Calculated properties

crystal & system & theory & remark & shortest Al-Al bond distance [angstrom] & longest Al–Al bond [angstrom] & Al(surface)-Cl(adsorbate) bond distance [angstrom] & Al(surface)-W(adsorbate) bond distance [angstrom] \\
\hline
clean Al(111) & surface Al atom (bonded to 6 Al, and to Cl and W of the adsorbate; 0.4 Å above the adsorbate-free surface's top heavy atom; one of 2 alike) beside intact adsorbed WCl5, adsorbate coverage of 0.91 per nm² & r2SCAN+rVV10 & may be in another magnetic state & 2.80 & 3.01 & 2.38 & 2.73 \\